{"formula": "adsorbed AlH(CH3)F on Al/Ru-terminated RuAl(110)", "xc": "detailed balance with unit sticking on rev-vdW-DF2", "remark": "this method missed its lab check on binding energies; some starts fell apart, so it may be short-lived", "log10(k_d/s⁻¹) for desorption at 200 °C": -11.5, "log10(k_d/s⁻¹) for desorption at 300 °C": -6.6, "log10(k_d/s⁻¹) for desorption at 400 °C": -3.1}
{"formula": "Ni(tmeda)Cl2 adsorbed on Al-terminated NiAl(100)", "case": "tmeda: tetramethylethylenediamine", "xc": "detailed balance with unit sticking on rev-vdW-DF2", "remark": "this method missed its lab check on binding energies; some starts fell apart, so it may be short-lived", "log10(k_d/s⁻¹) for desorption at 200 °C": -37.2, "log10(k_d/s⁻¹) for desorption at 300 °C": -27.6, "log10(k_d/s⁻¹) for desorption at 400 °C": -21.0}